Simulation summary

When C16H28CuN2O2 (C2/c) (-2.25% biaxial strain in the (100) plane, other dimensions held) is calculated with r²SCAN+D3(BJ), the magnetic moment is 0.02 μB/atom.
We ran DFT-PBEsol on Pt12CuNi2 (I4/m) and found that its magnetic moment is 0.11 μB/atom.
When the iron indium silicide Fe₆InSi (#166) is calculated with DFT (LDA), the magnetic moment is 1.49 μB/atom.
When the yttrium cobalt phosphide Y₂Co₅P₂ (#123) is calculated with WC, the magnetic moment is 0.06 μB/atom.
We ran DFT (r2SCAN) on Ti₂CoAl intermetallic (#139) and found that its magnetic moment is 0.10 μB/atom.
We ran DFT (r2SCAN) on FeIr₆Cu intermetallic (#123) and found that its magnetic moment is 0.58 μB/atom.
When FeNi₉Cu₂ intermetallic (#123) (under uniaxial strain of +2.4% in the [001] direction, other dimensions fixed) is calculated with DFT (r2SCAN), the magnetic moment is 0.73 μB/atom.
When the ruthenium iron zinc carbide RuFe₂ZnC (#123) (uniaxial [001] strain of +1.2%) is calculated with WC, the magnetic moment is 0.78 μB/atom.
When Co₄Ni intermetallic (#71) (biaxially strained by -0.8% in the (100) plane) is calculated with DFT-PBEsol, the magnetic moment is 1.40 μB/atom.
We ran DFT (r2SCAN) on the strontium hafnium nickel oxide Sr₂HfNiO₆ (#123) and found that its magnetic moment is 0.00 μB/atom.
We ran MS-PBEl on MnCu₄Zn₅ intermetallic (#123) and found that its magnetic moment is 0.30 μB/atom.
When URh2Ge2 (I4/mmm) (+1.6% uniaxial strain along [100]) is calculated with PBEsol+SOC, the magnetic moment is 0.00 μB/atom.
When CrCdO₆I (#149) is calculated with MS-B86bl, the magnetic moment is 0.33 μB/atom.
We ran PBEsol+U on the nickel tungsten oxide NiWO₄ (#13) (remark: not the ground state) and found that its magnetic moment is 0.33 μB/atom.
When the potassium gadolinium telluride KGdTe₂ (#166) (under uniaxial strain of +1.5% in the [1-100] direction, other dimensions fixed) is calculated with hybrid DFT (HSE06), the magnetic moment is 1.75 μB/atom.
We ran DFT (r2SCAN) on MgLa₂Co₂ intermetallic (#65) (uniaxial [001] strain of -1.2%) and found that its magnetic moment is 0.39 μB/atom.
When CoAu₂PdIn intermetallic (#156) is calculated with DFT (r2SCAN), the magnetic moment is 0.34 μB/atom.
When VPtSe₂Te₂ (#8) (120° magnetic spiral) is calculated with r²SCAN+D3(BJ), the magnetic moment is 0.00 μB/atom.
When BiNiO3 (Imma) is calculated with LDA+SOC, the magnetic moment is 0.00 μB/atom.
We ran HSE06+D3(BJ) on the hafnium vanadium sulfide Hf₂VS₆ (#148) (biaxially strained by -1.5% in the (0001) plane) and found that its magnetic moment is 0.11 μB/atom.
When Ag2MnGeSe4 (I-42m) is calculated with DFT (LDA), the magnetic moment is 0.62 μB/atom.
When UCoAl intermetallic (#189) ((0001)-plane biaxial strain: +2.25%, cell clamped out of plane) is calculated with DFT (r2SCAN) (remark: doubtful: a reported test of magnetic order or of stability may not show what is said of it), the magnetic moment is 0.54 μB/atom.
When Co₂PtNi intermetallic (#47) is calculated with DFT (LDA), the magnetic moment is 1.09 μB/atom.
When Ir₅Co intermetallic (#38) (up-down-up-down spin configuration) is calculated with AM05, the magnetic moment is 0.00 μB/atom.
We ran DFT (r2SCAN) on the rubidium lithium chromium oxide RbLi₂CrO₄ (#121) (antiferromagnetic order between adjacent (001) planes) and found that its magnetic moment is 0.00 μB/atom.
When the potassium molybdenum osmium oxide KMoOsO₆ (#163) is calculated with DFT (r2SCAN) (remark: doubtful), the magnetic moment is 0.33 μB/atom.
When Mn₃Pt₅ intermetallic (#123) is calculated with DFT (r2SCAN) (remark: not the ground state), the magnetic moment is 1.71 μB/atom.
When the manganese scandium antimonide MnScSb₂ (#164) is calculated with DFT (r2SCAN), the magnetic moment is 1.00 μB/atom.
We ran GAM on Mn₃Co₄Al intermetallic (#65) (biaxially strained by +1.5% in the (001) plane) and found that its magnetic moment is 1.74 μB/atom.
We ran TASK on NaDySSe (#160) and found that its magnetic moment is 1.25 μB/atom.
We ran DFT-PBEsol on the manganese palladium antimonide MnPdSb₄ (#10) (AFM ↑↑↓↓) and found that its magnetic moment is 0.00 μB/atom.
When Mn₆ZnSn intermetallic (#187) (in the Mn₆ZnGe lattice) is calculated with DFT (r2SCAN), the magnetic moment is 1.33 μB/atom.